We ran mBEEF on Hf3CO2 (Immm) ((001) in-plane biaxial strain of -1%) and found that its density of states N(E) averaged over approximately EF ± 0.2 eV is 0.274 states/eV per atom.
We ran WC on Sr2Cu intermetallic (Pnnm) and found that its density of states N(E) averaged over approximately EF ± 0.2 eV is 0.663 states/eV per atom.
When Ir2Au5 intermetallic (C2/m) is calculated with r²SCAN, the density of states N(E) averaged over approximately EF ± 0.2 eV is 0.822 states/eV per atom.
We ran LDA (VWN) on the lutetium ruthenium phosphide Lu2RuP (Amm2) and found that its density of states N(E) averaged over approximately EF ± 0.2 eV is 0.497 states/eV per atom and its average vF is 3.590 10⁵ m/s.
We ran r²SCAN on PtCuAl intermetallic (P-3m1) and found that its density of states N(E) averaged over approximately EF ± 0.2 eV is 0.293 states/eV per atom, its Drude plasma energy ħω_p averaged over directions is 7.687 eV, its bare in-plane plasma frequency ωp,ab is 7.815 eV, its Drude plasma energy ħω_p along the c axis is 7.424 eV, its direction-averaged resistivity scaling figure of merit (ρ0λ) is 8.646 10⁻¹⁶ Ω m² and its resistivity–mean free path product in the basal plane is 8.310 10⁻¹⁶ Ω m².
We ran HSE on Au2AgGa intermetallic (I4/mmm) (in the unit cell of Pt2AgGa) and found that its density of states N(E) averaged over approximately EF ± 0.2 eV is 0.234 states/eV per atom.
We ran GGA-PBEsol on the barium zinc tin silicide BaZnSnSi2 (I-4m2) (in the unit cell of BaZnAlSi2) and found that its density of states N(E) averaged over approximately EF ± 0.2 eV is 0.477 states/eV per atom, its Drude plasma energy ħω_p averaged over directions is 5.288 eV, its bare in-plane plasma frequency ωp,ab is 4.839 eV, its Drude plasma energy ħω_p along the c axis is 6.089 eV, its direction-averaged resistivity scaling figure of merit (ρ0λ) is 12.68 10⁻¹⁶ Ω m² and its resistivity–mean free path product in the basal plane is 16.41 10⁻¹⁶ Ω m².
We ran HSE on Ag2AlSn intermetallic (P4/mmm) and found that its density of states N(E) averaged over approximately EF ± 0.2 eV is 0.272 states/eV per atom.